## Al₃Hf in I4/mmm, atomic site-swapping disorder, D022 structure, long-range order parameter 0.00, where 1 is ordered and 0 random
GGA-PBEsol results
remark: a cell changed shape, which a film might not allow
shortest Hf–Hf distance: 2.86 Å
minimum interatomic distance r_min for Hf-Al pairs: 2.63 Å
shortest Al–Al distance: 2.51 Å